GaIr₄Sr₂Ge₃ in P-4m2
functional: r2SCAN
EFG tensor eigenvalue V_zz for Sr: 1.51 ×10²¹ V/m²
Sr quadrupolar asymmetry parameter η_Q: 0.05
magnitude of the Sr quadrupole coupling constant: 11.1 MHz
highest Sr NQR frequency: 1.86 MHz
EFG tensor eigenvalue V_zz for Ga: -1.92 ×10²¹ V/m²
Ga quadrupolar asymmetry parameter η_Q: 0.00

PdAgS₄ in P2/c
functional: r2SCAN
EFG tensor eigenvalue V_zz for Ag: -6.44 ×10²¹ V/m²
Ag quadrupolar asymmetry parameter η_Q: 0.38